{"formula": "In2GaSb3", "sg": "P3m1", "xc": "DFT-LDA", "density of states within about 0.4 eV of the Fermi energy [states/eV per atom]": 0.068}
{"formula": "HfSnS4", "case": "two-dimensional (2D) nanosheet", "xc": "MS2", "density of states within about 0.4 eV of the Fermi energy [states/eV per atom]": 0.027}
{"formula": "SnGe7", "sg": "#160", "case": "Ga dopant on a Ge site (GaGe) (site 6 of 7), 1 in 28", "xc": "DFT (PBEsol)", "density of states within about 0.4 eV of the Fermi energy [states/eV per atom]": 0.103}
{"formula": "Hf4N3", "sg": "I4/mmm", "case": "neutral N vacancy (site 2 of 2), 35-atom cell", "xc": "AM05", "density of states within about 0.4 eV of the Fermi energy [states/eV per atom]": 0.488}
{"formula": "Ni5AuZn6", "sg": "Pmmm", "case": "Al substituting for Ni (next to 4 Ni and 8 Zn), 1 in 10", "xc": "DFT (PBE)", "density of states within about 0.4 eV of the Fermi energy [states/eV per atom]": 0.381}
{"formula": "BaPtSi3", "sg": "#107", "case": "Ca dopant on a Ba site (CaBa), 1 in 5", "xc": "revPBE", "density of states within about 0.4 eV of the Fermi energy [states/eV per atom]": 0.319}
{"formula": "Sn3PbGe2Si2", "sg": "#42", "xc": "r²SCAN+SOC", "density of states within about 0.4 eV of the Fermi energy [states/eV per atom]": 0.102}
{"formula": "Ag", "xc": "DFT-LDA", "remark": "doubtful", "density of states within about 0.4 eV of the Fermi energy [states/eV per atom]": 0.255}